CaTl2Bi2 (space group Cmcm) was studied in DFT-PBEsol (remark: without LO-TO splitting), where its highest-frequency Γ mode without LO–TO splitting equals 155 1/cm.
VTaMoMn (space group #131) was studied in PBEsol+DMFT, where its calculated E_g equals 0.00 eV.
Pd₄CoNi₄ (space group #139) was studied in PBEsol+DMFT, where its largest screened d-shell local moment in the paramagnetic phase equals 1.759 μ_B and its largest instantaneous d-shell moment m_inst equals 1.951 μ_B.
CuNCO (space group #11) (under biaxial strain of -1.5% in the (001) plane) was studied in evGW@r²SCAN, where its calculated E_g equals 5.32 eV.
Within DFT-PBEsol, Ti₂MnIn (space group #123) (under 4 GPa pressure) is found to have a mean atomic volume of 15.2 Å^3/atom.
Within rSCAN, C₁₀H₈N₂ (space group #14) (uniaxial strain ∥ [001]: +2%) (remark: doubtful) is found to have an average electron effective mass of 6.36 m₀.
Within SCAN, Y₂Sn (space group #129) is found to have a density of states N(E) averaged over approximately E_F ± 0.2 eV of 0.632 states/eV per atom.
Within DFT-PBEsol, Cs₃NaAu₂Sb₂ (space group #6) is found to have a crystallographic density D_x of 5.923 g/cm³, a mean nearest-neighbour distance of 3.120 Å, an a-axis length of 6.659 Å, a unit-cell edge length b of 6.591 Å, a cell parameter along the c axis of 7.074 Å and a conventional unit cell angle β of 107.0 °.